Calculated properties

Formula	Case	Functional	Remark	E_B(Ru 3d5/2) (E_F = 0, calibrated to one experimental line) [eV]	XPS chemical shift of Ru 3d5/2 from the substrate component [eV]	ΔBE_initial(Ru 3d5/2) vs. substrate peak [eV]	Final-state component of the Ru 3d5/2 CLS (referenced to the substrate line) [eV]
Ru(0001) slab with H adatoms in threefold fcc sites at full monolayer coverage	surface Ru atom (bonded to 4 H and 9 Ru; 0.1 Å above the adsorbate-free surface's top heavy atom) beside intact adsorbed SO2, θ = 0.99 nm⁻²	r2SCAN ΔSCF on r2SCAN+rVV10 geometries	a bond of the surface opens	279.96	-0.04	-0.17	0.13